crystal; space group; functional; largest single-site spin moment (m_max) [μB]; expt.
LiCrS2; P-3m1; PBEsol; 2.821; ordered moment = 2.26 μB (for Cr, powder neutron diffraction)
VMo2Mn6Ni3 intermetallic; R-3m, rhombohedral; PBE; 1.410; -